At the r2SCAN+rVV10 level, a surface Ge atom (bonded to O and 2 Ge, and to O of the adsorbate; 1.6 Å below the adsorbate-free surface's top heavy atom) beside reacted RuO4 (turned into HO4Ru (with H from the slab, on Ge)) on Ge(100)-(2×1) with one OH and one H coadsorbed on each dimer in a non-alternating arrangement along the row (coverage 0.78 per nm²) (remark: other products may be lower) shows a length of the Ge–O bond of 1.77 angstrom, a shortest Ge–Ge bond length of 2.43 angstrom, a Ge-Ge bond length (max) of 2.44 angstrom and a length of the Ge-O bond to the adsorbed species of 1.83 angstrom.